DFT results

formula  method  remark  energy of the pair of substitutional F and a vacancy on W sites above the most stable state of F there [eV]  energy of the interstitial F above the most stable state of F there [eV]
bcc W Σ9 (221)[1-10] symmetric tilt grain boundary, F diffusion  PBEsol  the same calculation in r2SCAN missed its lab check; may depend on the cell's width  0.59  0.29